Calculated properties

Calculations on MgBeSe₂ (I-42d, No. 122) with DD-r²SCANH with spin-orbit coupling yield an excess of the least direct gap over the band gap by DD-r2SCANH of 0.00 eV.
Calculations on Y₅W₂O₁₂ (C2/m, No. 12) with r²SCAN+U+rVV10 yield a theoretical least direct gap of 1.35 eV and a theoretical band gap with spin-orbit coupling of 1.20 eV.
Calculations on Ca7YF16 (Fm-3m) with PBE0 yield a theoretical band gap of 1.33 eV.
Calculations on Ir₂BeSi (Fm-3m, No. 225) with DFT (r2SCAN) yield a volume of 11.8 Å³ per atom.